r2SCAN on HSE06 geometries predicts that Au on Si's site in β-Si3N4 (P63/m) (charge 0, spin 1/2, about C1 symmetry, nucleus: N with 2 Si at 1.69 Å and 1 Au at 2.14 Å, with the most spin) (remark: the ground state is unsure) has a ¹⁴N nuclear quadrupole coupling constant of 3.37 MHz and a spin-up minus spin-down electron count in the atom's Voronoi cell of 0.325 electrons.
r2SCAN on HSE06 geometries gives interstitial Ga in wurtzite GaN (P63mc) (charge +2, spin 1/2, about C3v symmetry, nucleus: N with 4 Ga at 1.93 to 1.95 Å, 5.85 Å from the atom with the most spin, mean of 3 alike) (remark: the sign means little, as η is near 1) a ¹⁴N nuclear quadrupole coupling constant of 0.12 MHz.